Simulation summary

With r2SCAN meta-GGA, we obtain for cleavage along the (211) plane of cubic Cu (space group Fm-3m) (cut across the 0.73 Å interlayer gap) a decohesion energy without relaxation at a separation of 0.15 Å beyond the equilibrium interplanar spacing of 0.108 J/m^2, a decohesion energy without relaxation at a separation of 0.3 Å beyond the equilibrium interplanar spacing of 0.359 J/m^2, a decohesion energy without relaxation at a separation of 0.45 Å beyond the equilibrium interplanar spacing of 0.674 J/m^2, a decohesion energy without relaxation at a separation of 0.53 Å beyond the equilibrium interplanar spacing of 0.852 J/m^2, a decohesion energy without relaxation at a separation of 0.6 Å beyond the equilibrium interplanar spacing of 1.008 J/m^2 and a decohesion energy without relaxation at a separation of 0.8 Å beyond the equilibrium interplanar spacing of 1.440 J/m^2.

Calculations on the reaction Mo(N(CH3)2)3(NH)* → Mo(N(CH3)2)3N* + H* on Mo/N-terminated β-Mo2N(001) with harmonic transition-state theory on r2SCAN+rVV10//rev-vdW-DF2 (remark: the same calculation in rev-vdW-DF2 missed its lab check on barriers) yield a log10 k$_{fwd}$ (s⁻¹) at 200 °C of 4.2, a log10 k$_{fwd}$ (s⁻¹) at 300 °C of 5.8, a log10 k$_{fwd}$ (s⁻¹) at 400 °C of 7.0 and a log10(k$_{rev}$/s⁻¹) at 300 °C, per site at unit coverages of 2.7.

Calculations on SiH$_3$ adsorbed on Cl-precovered Rh(111) with 7.0 Cl atoms per nm² (simulation cell of 1.01 nm² in the surface plane) with rev-vdW-DF2 (remark: an adsorbed state may be short-lived) yield a minimum bond length from adsorbed-species silicon to surface rhodium of 2.29 Å, a minimum bond length from adsorbed-species hydrogen to surface rhodium of 1.63 Å and a maximum Si-H bond length within the adsorbate of 1.84 Å.

Calculations on the dissociation of adsorbed CH$_3$CH$_2$CH$_2$ into adsorbed CH$_3$CHCH$_2$ and H on the N/Ti-terminated TiN(100) surface with r2SCAN+rVV10//rev-vdW-DF2 (remark: not checked against measurements) yield a ΔE$_{rxn}$ (species adsorbed separately) of 0.78 eV.

With TASK, we obtain for H_i point defect near the interface of a-HfO$_2$ on a-In$_2$O$_3$ (z = 6.8 Å into a-In$_2$O$_3$ (z = 0 at interface 2), nearest bonded atoms 1 O at q = +1 and 2 In at q = -1) (remark: one site in one model; not converged with the cell's size; its depth differs with its charge; the same calculation in HSE06 missed its lab check) a U_eff (q = 0) of -4.93 eV.

Calculations on Ti$_{Ge}$ in Ge (ground-state configuration in each charge state) with HSE06 hybrid DFT yield a change in charged-state formation energy at E$_F$ = VBM, q = -1, hydrostatic ΔV/V = -1.5% of 67 meV, a change in charged-state formation energy at E$_F$ = VBM, q = -1, hydrostatic ΔV/V = +1.5% of -66 meV, a change in defect formation energy at -2% biaxial strain in the (001) plane, most favorable orientation, charge state -1, Fermi level at the VBM of -71 meV, a change in defect formation energy at +2% biaxial strain in the (001) plane, most favorable orientation, charge state -1, Fermi level at the VBM of -352 meV, an E$_{form}$(ε = -1%) − E$_{form}$(ε = 0), uniaxial σ ∥ [110], q = -1, E$_F$ = E$_V$, lowest-energy orientation of -58 meV and an E$_{form}$(ε = +1%) − E$_{form}$(ε = 0), uniaxial σ ∥ [110], q = -1, E$_F$ = E$_V$, lowest-energy orientation of -83 meV.

With PBEsol on r2SCAN+rVV10 geometries, we obtain for substitutional S on the N site at the 180° domain wall lying in the (10-10) plane of wurtzite AlN (IDB*-type inversion domain wall (zigzag), defect in the +1 charge state, areal defect density 1/93 Å⁻²) (remark: not checked against measurements; uncorrected for its images' field, which can attract the wall) a defect energy offset between the two domains, magnitude of 0.000 eV.

Calculations on H$_2$(ads) + O(ads) → OH(ads) + H(ads) on Si-terminated tetragonal WSi$_2$(112) with harmonic transition-state theory on optB88-vdW//rev-vdW-DF2 (remark: the same calculation in rev-vdW-DF2 missed its lab check on barriers; the surface itself rearranges) yield a log10 of the forward rate coefficient in s⁻¹ per surface site at 200 °C, for unit coverages of the reactants of 1.1, a log10 of the forward rate coefficient in s⁻¹ per surface site at 300 °C, for unit coverages of the reactants of 2.5, a log10 of the forward rate coefficient in s⁻¹ per surface site at 400 °C, for unit coverages of the reactants of 3.5 and a log10(k$_{rev}$/s⁻¹) at 300 °C, per site at unit coverages of -1.4.

With TASK, we obtain for an O vacancy with added SH near the interface of amorphous Al$_2$O$_3$ on amorphous InGaZnO$_4$ (depth in a-InGaZnO$_4$ = 0.2 Å, relative to interface 1) (remark: one site in one model; a metastable level in HSE06; the glass itself may hold the carrier; the passivant doesn't stay bonded at the defect; the same calculation in HSE06 missed its lab check) a (+3/+2) charge transition level above the a-InGaZnO$_4$ VBM of 1.69 eV and a (+2/+1) charge transition level above the a-InGaZnO$_4$ VBM of 0.62 eV.

Calculations on the reaction O-H* + MoO2Cl2 → O-MoO2Cl* + HCl at a full inhibitor layer of aniline (bound by aniline + OH* → C6H6N* + H2O; 4.2 per nm²) on amorphous HfO2 with 6.7 OH per nm² (1.19 nm² cell) with r2SCAN+rVV10 (remark: not checked against measurements; an unconfirmed saddle; one patch of a glass that a learned potential made) yield an energy of the transition state with respect to the separated reactants of 0.05 eV, a barrier height measured from the adsorbed state of 0.57 eV and a transition-state destabilization by the inhibitor (positive if raised), inhibited minus uninhibited surface at their respective best sites of 1.17 eV.

Calculations on an O atom (bonded to 1 Ga and 3 Zn; 3.78 Å from the defect) at interstitial H (charge -1; as H on metal; nearest metals Ga at 1.6 Å, Zn at 2.1 Å, In at 2.7 Å, Zn at 3.2 Å and Ga at 3.3 Å) in amorphous In-Ga-Zn-O (In:Ga:Zn = 1:3:6) with r2SCAN meta-GGA (remark: not checked against measurements; a learned potential made the glass; usually not the lowest form at this charge; includes a lasting rearrangement of the glass; without the cell's charged background, about 0.2 eV higher per unit of positive charge; with the core hole its sign may differ) yield a ΔE$_B$(O 1s, initial state) with respect to the pristine-film O average of 0.05 eV and a ΔE$_B$(O 1s, initial state) with respect to the same site in the defect-free cell of -0.01 eV.

Calculations on one Xe atom in organosilicate glass (SiCOH) with one methyl group to each Si (modelled as Si22C22O33H66) (at one cell's lowest site, centred 1.34 Å from the nearest atom of the undisturbed glass, closest contact Xe to H 3.19 Å, at rest) with r2SCAN+rVV10 (remark: the glass is a bond-switching model) yield a Xe Bader charge of 0.03 e, a maximum host-atom displacement of 3.32 Å and an E$_{strain}$ (glass) of 0.14 eV.

Calculations on the reaction HfCpCl3 → Hf(C5H5)Cl2* + Cl* (with one of the surface's OH pulled off it and onto the Hf, so that the unit has no bond to the surface; HfCpCl3 = trichloro(cyclopentadienyl)hafnium) on native copper oxide modeled as Cu$_2$O(100) with 5.6 bridging OH nm⁻² (1.43 nm² supercell, gas pressure 10 Pa) with transition-state theory on rev-vdW-DF2//r2SCAN+rVV10 (remark: this method missed its lab check on sticking probabilities; a product has no bond to the surface, and might desorb; an approximate top, which may be no true saddle; includes a rearrangement of the surface; the product can fall back, so it assumes a further step that takes 1 s; with estimated vibrations) yield a log10(r$_{net}$ / s⁻¹) per site at 150 °C, competing reactions neglected of -0.2, a log10(r$_{net}$ / s⁻¹) per site at 250 °C, competing reactions neglected of -2.8, a log10(r$_{net}$ / s⁻¹) per site at 350 °C, competing reactions neglected of -4.5 and a log10(r$_{net}$ / s⁻¹) per site at 450 °C, competing reactions neglected of -5.7.

Calculations on the gas-phase dissociative ionization e⁻ + SbH2(SiH3) → SbH(SiH3) + H⁺ + 2 e⁻ with CCSD(T)//ωB97X-D3(BJ) (remark: not checked against measurements) yield a thermochemical threshold E$_{th}$(0 K) of 16.36 eV.

With HSE06 on r2SCAN+rVV10 geometries, we obtain for GaN in the flat-layer P6_3/mmc-type hexagonal structure (planarity imposed), with Ca on 25% and Hf on 25% of cation sites (unstressed, disorder represented by a single Ga$_{24}$Ca$_{12}$Hf$_{12}$N$_{48}$ quasirandom cell) (remark: not checked against measurements) a ΔE$_{VBM}$ with respect to the wurtzite phase (aligned at anion sites) of 0.22 eV and a conduction-band offset relative to the wurtzite phase, aligned at the anions of 0.04 eV.

With HSE06 on r2SCAN geometries, we obtain for the T2 (I3) stacking fault on (0001) in hexagonal Si (space group P6$_3$/mmc) (remark: not checked against measurements) a fault energy per unit area of -79.0 mJ/m².

With PBE0-D3(BJ)//ωB97X-D3(BJ), we obtain for the OAc⁺ (isomerized) + Li + 2e⁻ channel in electron-impact ionization of gas-phase Li(OAc) (remark: not checked against measurements) a thermochemical threshold E$_{th}$(0 K) of 12.76 eV.

Calculations on CH$_3$OH* → CH$_3$O* + H* on the Si-terminated Mo$_3$Si(110) surface with RPBE//rev-vdW-DF2 (remark: not checked against measurements) yield a ΔE$_{rxn}$ (species adsorbed separately) of -0.29 eV.

Calculations on (001)-oriented polar orthorhombic Hf$_{0.5}$Zr$_{0.5}$O$_2$ (space group Pca2_1) between short-circuited (110)-oriented tungsten electrodes (8 cation planes thick, ordered alloy, bcc W strained to fit the film, abrupt single-domain model, polarization counted from cubic fluorite, with 1/2 O removed for each outermost cation at its top interface, at the top electrode) with PBEsol on r2SCAN+rVV10 geometries (remark: the same calculation in r2SCAN+rVV10 missed its lab check; includes any change in the interface's bonding) yield an n-type Schottky barrier for P away from the electrode relative to P toward it of 0.50 eV.

Calculations on interstitial Mg in tetragonal BaTiO3 (space group P4mm) with DD-RSH-CAM (remark: the perfect host is probably unstable at 0 K; a lower state may be missing; this method missed its lab check on levels) yield a FWHM at 300 K of the luminescence from hole capture by a centre of charge +1 of 0.73 eV.

With r2SCAN meta-GGA, we obtain for F on O's site next to F on O's site in alpha-Al2O3 (space group R-3c) (in its lowest form at each charge) (remark: not checked against measurements) a relaxation volume ΔV$_{rel}$ of the 0 charge state of 10.4 Å³, a strain derivative of the formation energy in charge state 0 under tensile biaxial strain in the (001) plane of -368 meV/%, a rate of change of the formation energy with uniaxial-stress tensile strain along [100], q = 0, lowest value over orientations of -157 meV/% and a strain derivative of the defect formation energy for uniaxial stress along [100] (tensile strain positive), charge state 0, maximum over defect orientations of -75 meV/%.

Calculations on wurtzite AlN co-doped with Ca (12.5% of cation sites) and Si (12.5% of cation sites) (unstressed, disorder represented by a single Al$_{36}$Ca$_6$Si$_6$N$_{48}$ quasirandom cell) with DFT-LDA (remark: the same calculation in r2SCAN+rVV10 missed its lab check) yield an in-plane optical dielectric constant (perpendicular to c) of 4.74 and an ε∞ (E ∥ c) of 4.88.

Calculations on one iridium atom on free-standing monolayer 1H-WSe$_2$ with a vacancy of one tungsten and three of its selenium neighbours (cut from the upper face) (adsorbed from above) with r2SCAN+rVV10 yield a Bader charge on the Ir atom of -0.35 e, a Hirshfeld magnetic moment of Ir of 0.07 Bohr magnetons, a total magnetization of 1 Bohr magnetons, a shortest iridium–selenium distance of 2.41 Å and a shortest iridium–tungsten distance of 2.76 Å.

Calculations on the Li$_{Zn}$-F$_{O}$ complex in monoclinic GaInO$_4$Zn (space group P2/m) (Ga and Zn ordered in rows, charge +2, spin 1, on the O site with 3 In and 1 Zn at a mean 2.12 Å, about C1 symmetry, nucleus: O with 2 Ga at 1.86 to 2.11 Å and 2 Zn at 2.04 to 2.05 Å, 2.65 Å from the atom with the most spin) with PBEsol on HSE06 geometries yield a ¹⁷O hyperfine coupling (A$_{xx}$ + A$_{yy}$ + A$_{zz}$)/3 of 0.13 MHz, an A$_{dip}$(¹⁷O) (A∥ = A$_{iso}$ + 2A_dip) of -4.95 MHz, an eQV_zz/h at the ¹⁷O nucleus of -2.58 MHz and a net spin within the atom's Voronoi cell of 0.062 electrons.

Calculations on gaseous GaCl(OH) (name: chloro(hydroxo)gallium) with ωB97X-D3(BJ) yield a zero-point energy correction of 0.388 eV.

Calculations on the gas-phase dissociation MnCp(NH2) → MnCp + NH2 with PBE0-D3(BJ)//ωB97X-D3(BJ) (remark: not checked against measurements) yield a bond strength (BDE, 0 K) of 3.17 eV.

Calculations on the Rh(PF$_3$) + H⁺ dissociation channel of isolated RhH(PF$_3$)⁺ with ωB97M-V//ωB97X-D3(BJ) (remark: not checked against measurements; unsure, as CCSD(T) disagrees) yield a 0 K dissociation energy of 8.19 eV.

Calculations on aqueous [SnF2(OH)]⁻ (trigonal pyramidal, singlet) with ωB97M-V/SMD//B3LYP-D4 with no outer waters yield a partial charge on Sn from IAO population analysis of 1.12 e, a mean IAO ligand charge ⟨q(F)⟩ of -0.73 e, an IAO fragment charge of the hydroxido ligand of -0.65 e and a max q$_{IAO}$(H) of 0.373 e.

With r2SCAN with semicore states, we obtain for an O atom (bonded to 2 In and 2 Zn at 1.96 to 2.24 Å) in indium zinc oxide (amorphous, 1 In per 2 Zn) (pristine, quenched model 1) (remark: such values missed their lab check; a learned potential made the glass) a ¹⁷O NMR quadrupolar coupling parameter C_Q of 3.30 MHz.

With LAK, we obtain for tetragonal PSn (crystal structure from r2SCAN) a G/A (ballistic) across (001) of 0.201 ×10¹⁵ S/m², a G/A (ballistic) across (100) of 0.768 ×10¹⁵ S/m², a G/A (ballistic) across (110) of 0.670 ×10¹⁵ S/m², a G/A (ballistic) across (101) of 0.654 ×10¹⁵ S/m² and a G/A (ballistic) across (111) of 0.623 ×10¹⁵ S/m².

With GGA-PBEsol, we obtain for a random distribution of interstitial oxygen in cubic Al$_3$Sc (space group Pm-3m) (2.9 for every 100 atomic sites of the perfect crystal) a smallest nearest-neighbour separation between oxygen atoms of 2.72 Å, a minimum O–Sc nearest-neighbor distance of 2.10 Å, a minimum O–Al nearest-neighbor distance of 1.81 Å, a smallest nearest-neighbour separation between scandium atoms of 3.92 Å, a minimum Sc–Al nearest-neighbor distance of 2.77 Å and a smallest nearest-neighbour separation between aluminum atoms of 2.74 Å.

With r2SCAN+rVV10, we obtain for Ta(NMe2)5 adsorbed on θ-TaN(0001), with a full layer of NH in the places of the next N (undissociated, 1.12 molecules/nm²) (remark: an idealized termination) a Bader charge on the adsorbate (net, positive for electron loss) of -0.01 e and a ΔΦ of -0.24 eV.